Calculated properties

vacuum-separated ZrO$_2$ (100) slab containing 6 cation planes and constructed from the antipolar orthorhombic structure (space group Pbca), Miller indices referred to a 10.1 × 5.3 × 5.1 Å cell, 1 H$_2$O adsorbed per 27 Å² surface cell on each side | r2SCAN+rVV10 (remark: the same calculation in HSE06 missed its lab check; sensitive to the arrangement of H; the k-mesh can miss a band edge) | E$_{vac}$ − E$_{VBM}$(bulk) averaged over both surfaces 7.03 eV
isolated slab with 7 metal-atom layers built from bulk P42/nmc Hf$_{0.5}$Zr$_{0.5}$O$_2$ in the (100) orientation, clean slab, Hf and Zr on alternating planes, indexed to a 3.6 × 3.6 × 5.2 Å bulk cell | r2SCAN+rVV10 (remark: not checked against measurements; the film left that phase as it relaxed, and what it became depends on the search; the k-mesh can miss a band edge) | IP (average of both sides) 5.67 eV | E$_{vac}$ − E$_{CBM}$ averaged over both faces 1.83 eV | computed band gap (counting any surface states) 3.84 eV
free-standing (-111) slab of monoclinic (P21/c) HfO$_2$ with 3 cation layers, unpassivated | one-shot HSE06 on r2SCAN+rVV10 orbitals and geometries (remark: not checked against measurements; the k-mesh can miss a band edge) | IP (average of both sides) 7.59 eV | E$_{vac}$ − E$_{CBM}$ averaged over both faces 1.93 eV | computed band gap (counting any surface states) 5.66 eV